Task: estimate the BEEF-vdW result for WMo2O8 (space group P-3m1, no. 164) (+3% (0001) biaxial strain).
Answer: density of states within about 0.4 eV of the Fermi energy 0.323 states/eV per atom

Task: estimate the N12 result for TaNb2Mo2Rh (space group I4mm, no. 107) (at p = 8 GPa).
Answer: density of states within about 0.4 eV of the Fermi energy 0.695 states/eV per atom

Q: What does AM05 give for W3S8O (space group Cmmm, no. 65)?
A: The density of states within about 0.4 eV of the Fermi energy is 0.542 states/eV per atom.

Q: What does HSEsol give for CdHgSnGeAs4 (space group I-4)?
A: The density of states within about 0.4 eV of the Fermi energy is 0.058 states/eV per atom and the ΔH_mix relative to Cd2SnGeAs4 (I-42m) and Hg2SnGeAs4 (I-42m) is 0.444 meV/atom.

Q: What does DFT (PBEsol) give for CdPbS2 (space group P4/mmm, no. 123)?
A: The density of states within about 0.4 eV of the Fermi energy is 0.150 states/eV per atom, the maximum zone-centre phonon frequency ω_max of the modelled cell is 192.1 cm-1 and the ΔH_mix relative to PbS (Fm-3m) and CdS (Fm-3m) is 72.09 meV/atom.

Q: What does r2SCAN meta-GGA give for Sc6NiRu2Ir3 (space group C2/m, no. 12) ([010] axis strained uniaxially by +1%)?
A: The density of states within about 0.4 eV of the Fermi energy is 0.331 states/eV per atom, the strain energy Es is 1.120 meV/atom and the uniaxial normal stress (compression negative) is 2.129 GPa.

Q: What does rVV10 give for In5GaP2Bi4 (space group C2)?
A: The density of states within about 0.4 eV of the Fermi energy is 0.128 states/eV per atom.

Q: What does r²SCAN+rVV10 give for Y3Lu3Al2O2 (space group Fmmm)?
A: The density of states within about 0.4 eV of the Fermi energy is 0.563 states/eV per atom.

Q: What does DFT (PBEsol) give for Ti2Zr2N (space group P4/mmm, no. 123)?
A: The density of states within about 0.4 eV of the Fermi energy is 0.943 states/eV per atom and the maximum zone-centre phonon frequency ω_max of the modelled cell is 532.5 cm-1.

Task: estimate the HSE06 hybrid DFT result for NbAl (space group Pnma).
Answer: density of states within about 0.4 eV of the Fermi energy 0.408 states/eV per atom and maximum zone-centre phonon frequency ω_max of the modelled cell 355.6 cm-1

Q: What does DFT (PBEsol) give for Pb2TeSe6 (space group C2/m, no. 12) (remark: doubtful)?
A: The density of states within about 0.4 eV of the Fermi energy is 0.310 states/eV per atom.

Task: estimate the DFT (PBEsol) result for LuWO4 (space group P2/c, no. 13) (+0.8% (010) biaxial strain).
Answer: density of states within about 0.4 eV of the Fermi energy 0.449 states/eV per atom, strain energy Es 1.295 meV/atom and average in-plane stress (tensile positive) 2.184 GPa